magnesium manganese mercury sulfide Mg₃Mn₂HgS₆ in No. 156 by DFT (r2SCAN) (remark: not the ground state) => E_form -1.23 eV per atom
GaPbIO₆ in No. 149 by MACE-MPA-0 (machine-learned potential) => GH 40.72 GPa, Young's modulus (Voigt–Reuss–Hill average) 104.9 GPa, C11 180.3 GPa, C12 85.69 GPa, C13 40.88 GPa, C33 99.11 GPa
barium hafnium palladium oxide Ba₂HfPdO₆ in No. 225 by DFT (r2SCAN) => Poisson's ratio (Voigt–Reuss–Hill average) 0.246, aggregate compressional wave velocity VP 6.200 km/s, polycrystalline shear wave velocity 3.600 km/s, Debye characteristic temperature from elastic data 498.5 K
As4Te4SeS in P2/m by rVV10 => GH 22.37 GPa, Young's modulus (Voigt–Reuss–Hill average) 56.05 GPa, Poisson's ratio (Voigt–Reuss–Hill average) 0.253, aggregate compressional wave velocity VP 3.479 km/s, polycrystalline shear wave velocity 2.001 km/s
calcium palladium telluride CaPdTe in No. 187 by hybrid DFT (HSE06) => computed band gap Eg 0.00 eV
Ti-Rh compound TiRh₃ in No. 221 by HSE03 => computed band gap Eg 0.00 eV; vs experiment: band gap 0 eV (a metal, no gap)
K₄Sr₄AsPBi₂ in No. 107 by HSEsol => lowest ω_opt(Γ) (< 0 if imaginary) -27.96 cm^-1
Ga₄AlP₃As₂ in No. 44 by GW (G0W0 from r²SCAN) => computed minimum direct band gap 1.917 eV
Zr-Ir-Pd compound ZrIr₂Pd in No. 123, at the lattice parameters of ZrIr₂Ni by DFT (LDA) => DOS near EF (about ±0.2 eV) 0.592 states/eV per atom, average Fermi velocity 5.310 10⁵ m/s
Ga₂Al₂As₃Bi in No. 160 by DFT (r2SCAN) => E_form -0.37 eV per atom
Ba₃HgN₂O in No. 123 by SevenNet-0 (machine-learned potential) (remark: without LO-TO splitting) => highest optical phonon frequency at Γ 595 cm^-1
Sr₂CaSbBr₂Cl in No. 123 by DFT (PBEsol) (remark: without LO-TO splitting) => highest optical phonon frequency at Γ 196 cm^-1
Y-Ru-Ga compound YRuGa₅ in No. 123 by MACE-MPA-0 (machine-learned potential) => lowest ω_opt(Γ) (< 0 if imaginary) 77.41 cm^-1
GaB4As4Sb in Imm2 by hybrid DFT (HSE06) => mean atomic volume 16.1 Å³/atom
MgCd₅S₂Te₄ in No. 156 by HISS => computed band gap Eg 1.43 eV
MgCd₂S₂Se in No. 119, ε_biax = +2.4% in the (001) plane, all other strains zero by hybrid DFT (HSE06) => computed band gap Eg 2.27 eV